DFT results

h-BN, defect pair of a missing N atom and a H interstitial, at the measured lattice, charge -1, C1 but nearly Cs symmetry; PBEsol; bond length H-B (at the defect) 1.189 Å